With rev-vdW-DF2, we obtain for an ordered monolayer of the phosphonic acid C12H24F3O3P (R-PO(OH)2 → RPO3H* + H*, R = 12,12,12-trifluorododecyl, H* on a surface anion) on bare monoclinic ZrO2(-111) (2.25 molecules per nm², 1 per cell) (remark: this kind of calculation missed its lab check; such changes were mostly too negative; protons moved, so the layer isn't quite the equation's product) a coating-induced vacuum level shift without band bending of -0.02 eV.